Computed values

W-site Rh at an edge dislocation with b ∥ ⟨100⟩ in cubic tungsten (W) (space group #229) (b = ⟨100⟩, line direction ⟨011⟩, slip plane (011), defect spacing of 8.9 Å along the line) was studied in DFT (PBEsol), where its nearest-neighbor distance of Rh in the bulk equals 2.75 Å and its net charge on the rhodium atom from Löwdin population analysis, in the bulk equals 0.23 e.

rhodium interstitial in amorphous Sc2O3 (charge state -1, averaged over the lowest-energy site in each cell) was studied in r2SCAN meta-GGA (remark: this method missed its lab check; a learned potential made the glass), where its nearest-neighbor distance of Rh equals 2.08 Å.

one excess Rh atom in organosilicate low-k dielectric (SiCOH) with 1/4 of bridges as CH2 (charge state +3, averaged over the lowest-energy site in each cell) was studied in r2SCAN meta-GGA (remark: this method missed its lab check; the glass is a bond-switching model), where its nearest-neighbor distance of Rh equals 2.04 Å.